Simulation summary

At the LDA level, monoclinic BaSr2CaSeS3 (Pm) (remark: doubtful: it includes the strain energy of another functional's geometry) shows a formation energy referenced to the P2/m phases of BaSr2CaSe4 and BaSr2CaS4 of 11.34 meV atom⁻¹.
According to LDA, monoclinic BaSr2CaSe2S2 (P2/m) (remark: doubtful: it includes the strain energy of another functional's geometry) has a formation energy referenced to the P2/m phases of BaSr2CaSe4 and BaSr2CaS4 of 23.85 meV atom⁻¹.